Computed values

Task: estimate the r2SCAN+rVV10 result for the reaction Sr-O + NH3 → Sr-NH2 + H-O of one molecule with one Sr-O bond in a-SrTiO3 (at one 2.5 Å bond picked as typical, with the attacked Sr bonded to 8 O, and the leaving O to 1 Ti and 3 Sr at angles of 94°, 106° and 114° to the bond, in the product) (remark: a learned potential made the glass; other bonds change too).
Answer: Sr–O distance for the scissile bond (attacked to departing atom) 3.16 Å, Sr–N distance (attacked atom to the molecule's N) 2.56 Å, distance d(N–H) between the molecule's N and the H being transferred 3.57 Å and distance between the leaving O and the transferred H 0.99 Å